1. SiOCH model surface of methylated a-SiO2 (2.8 Si-CH3/nm², 1.4 OH/nm²), reaction O-H* + Si2H6 → O-SiH2(SiH3)* + H2, 1.45 nm² cell, gas at 10 Pa: transition-state theory on optB88-vdW//r2SCAN+rVV10 (remark: not checked against measurements; one patch of a glass that a learned potential made; the slab may have a lower form) log10 of the rate constant of desorption of the gaseous product in s⁻¹ (250 °C) 12.6